Computed values

[r2SCAN meta-GGA] substitutional Cu on the Si site at the Si-terminated CoSi2(111)/β-Si3N4(0001) coincidence interface, area per solute 0.49 nm², supercell with 4:1 surface cells, rotation angle 0°, in-plane strains in Si3N4 of -1.2% and -1.2% (remark: not checked against measurements; an idealized interface, with no sites tried inside the Si3N4; the fracture surfaces are metastable): free-surface segregation energy from a substitutional site in bulk CoSi2 (negative if bound), solute on the CoSi2 fracture surface = -0.13 eV